Calculated properties

optPBE-vdW run on lithium tetraselenophosphate [I-42m, No. 121] finished: heat of formation = -0.80 eV/atom
HSE06 run on Sc5Ga3N8 [P4mm] finished: heat of formation = -1.30 eV/atom
SevenNet-l3i5 (machine-learned potential) run on Mg2Ga2O5 [R3m, No. 160] finished: heat of formation = -2.17 eV/atom
HSE06 run on CaLa2InS [P4/mmm] finished: heat of formation = -1.06 eV/atom